Computed values

r²SCAN run on YWN2 [Pnma], (001) surface, 5.2 Å film finished: surface energy = 2.62 J/m²
PBEsol run on Zr2AuZn [P4/mmm], (110) surface, 4.4 Å film finished: surface energy = 1.71 J/m²
SevenNet-0 (machine-learned potential) run on Ba1 Mg1 O2(0 0 1) [Pnma, #62], film thickness 18.0 Å finished: surface energy = 0.76 J/m²
PBEsol+D3(BJ) run on Br3 Cl1 Ge1 Rb2(1 0 0) [Immm, #71], film thickness 5.2 Å (remark: doubtful: it includes the strain energy of another functional's geometry) finished: surface energy = 0.26 J/m²